Calculated properties

Calculations on Mn_Hf in hafnon (hafnium silicate) (spin-polarized, total moment 3 μB at charge state 0 and 4 μB at charge state -1) with r2SCAN meta-GGA (remark: such values missed their lab check) yield an effective vibrational quantum ħΩ at charge 0 along the generalized coordinate Q between charge states 0 and -1 of 41 meV, a Franck–Condon energy EFC in final charge state -1, from the ground-state geometry of initial charge state 0 of 1.27 eV, a Huang–Rhys factor on the q = -1 potential energy surface, starting from the q = 0 structure of 35, an effective vibrational quantum ħΩ at charge -1 along the generalized coordinate Q between charge states 0 and -1 of 30 meV and a spectral width of the emission at T = 0 K (e⁻ capture, initial q = 0) of 0.62 eV.
Calculations on the Mg_Hf–Ti_Hf center in baddeleyite-type hafnium oxide (overall spin moment 0 μB when the defect charge is 0, 1 μB when it is -1, metastable arrangement when it is 0) with DD-r²SCAN (remark: may be a broken-symmetry spin state; one charge is never the lowest (negative U); such values missed their lab check) yield an effective vibrational quantum ħΩ at charge 0 along the generalized coordinate Q between charge states 0 and -1 of 25 meV, a Franck–Condon energy EFC in final charge state -1, from the ground-state geometry of initial charge state 0 of 1.23 eV, a Huang–Rhys factor on the q = -1 potential energy surface, starting from the q = 0 structure of 38 and an effective vibrational quantum ħΩ at charge -1 along the generalized coordinate Q between charge states 0 and -1 of 27 meV.
Calculations on the Al_Si–Oᵢ center in diamond cubic silicon (space group No. 227) (spin-polarized, total moment 0 μB at charge state +1 and 1 μB at charge state 0) with DD-r²SCAN (remark: one charge is never the lowest (negative U); one vibration describes it poorly; such values missed their lab check) yield an effective vibrational quantum ħΩ at charge +1 along the generalized coordinate Q between charge states +1 and 0 of 37 meV and an effective vibrational quantum ħΩ at charge 0 along the generalized coordinate Q between charge states +1 and 0 of 23 meV.